Calculated properties

Compound; Symmetry; System; Method; Remark; Relaxed interlayer spacing (layers 1 and 2 from the top) [Å]; Relaxed interlayer spacing (layers 2 and 3 from the top) [Å]; Relaxed interlayer spacing (layers 3 and 4 from the top) [Å]
hafnium disilicide; No. 63; unsupported (001) film with a thickness of 1.82 nm, made, 10-layer slab; r2SCAN; -; 1.762; 1.856; 1.818
IrAl3; No. 194; unsupported (0001) film with a thickness of 1.16 nm, made, 9 atomic planes thick, aluminum outermost on each side, initially 1.32 Å from the aluminum–iridium plane beneath; r2SCAN; magnetic here, unlike the bulk, perhaps spuriously; 1.172; 1.386; 1.224
AlMo3; No. 223; unsupported (100) film with a thickness of 1.18 nm, made, slab of 9 atomic layers ending in aluminum/molybdenum planes on both sides; r2SCAN; -; 1.030; 1.363; 1.183
nickel; No. 225; unsupported (100) film with a thickness of 0.69 nm, made, 4-layer slab; PBEsol; -; 1.673; 1.759; 1.673
tungsten; No. 229; unsupported (110) film with a thickness of 1.12 nm, made, 5-atomic-layer slab, ordered H adsorption on the top side at a coverage of 7 × 10¹⁴ atoms/cm²; r2SCAN; -; 2.181; 2.248; 2.252
vanadium disilicide; No. 180; unsupported (10-11) film with a thickness of 0.74 nm, made, atomic layers: 16, termination: Si on both faces, as-cut spacing to next Si layer: 0.60 Å; r2SCAN; magnetic here, unlike the bulk, perhaps spuriously; 0.041; 0.605; 0.468